Calculated properties

r2SCAN+rVV10 predicts that a bilayer of GaSe-type Ga2SSe (S-Ga-Ga-Se from the bottom) on SnS2 midway between AbC AccA and AbC BaaB stacking (sites lettered from the bottom, anions in capitals, strained to a common lattice) (remark: not checked against measurements) has an energy relative to AbC AccA stacking of 15.85 meV per unit cell, an interlayer gap Δz between the interfacial atomic planes of 3.245 Å and an electrostatic potential difference (vacuum above minus vacuum below) of 237.7 mV.